tetragonal Ti2Si5 (P4/mbm, tetragonal) by r2SCAN meta-GGA => heat of formation -0.21 eV atom⁻¹
SrCaSi2F12 (R-3) by G₀W₀@r²SCAN, before the exciton => one-shot GW bandgap before subtracting the exciton binding energy 12.85 eV